DFT results

AuAl2 [Fm-3m, No. 225], freestanding 0.48-nm-diameter nanowire oriented along the [100] direction, periodic Al4Au2 cell of 6 atoms, competing spin-polarized solution, site moments reaching 0.01 μ_B and adding up to 0 μ_B per cell / r²SCAN / energy above the non-magnetic state per 6-atom cell -0.007 eV